Simulation summary

At the r2SCAN+rVV10 level, the ligand transfer O* + CF4 → O-CF3* + F*, which hands F to a top Y atom (originally bonded to 5 O) on pristine bixbyite Y2O3(111) surface (1.94 nm² surface cell) shows a change in zero-point energy on adsorption, before reaction of 0.02 eV.
According to r2SCAN+rVV10, the ligand transfer F* + SOCl2 → Cl* + SOFCl, which hands Cl to a top Zr atom (originally bonded to 5 F and 3 O) on m-ZrO2(-111) fluorinated to 18.0 F per nm² (1.33 nm² surface cell) (remark: the starting site has a lower form; the surface is metastable, as it has a lower form) has a change in zero-point energy on adsorption, before reaction of 0.03 eV.
At the r2SCAN+rVV10 level, the reaction H2(g) + Cl* → H* + HCl(g) (exchange with a surface group; the molecule's H atom bonds to the surface group's Cl atom, and the rest of the molecule stays on the surface) at a surface Ga atom on otherwise clean (110)-oriented GaAs surface (H on an adjacent As, 1.35 nm² surface cell) shows a zero-point vibrational contribution to ΔE_ads in the pre-reaction state of 0.07 eV and a change in the reaction energy on including ZPE, for separated reactants going to separated products of 0.06 eV.
According to r2SCAN+rVV10, the reaction OH* + H2O2 → OOH* + H2O (surface group's replacement) on monoclinic HfO2(-111) hydroxylated to 2.3 terminal OH/nm² and 2.3 bridging OH/nm² (1.31 nm² supercell) (remark: includes a rearrangement of the surface; the reference surface relaxed to a lower form; the surface rearranged as it relaxed) has a ΔZPE_ads (pre-reaction state) of 0.06 eV.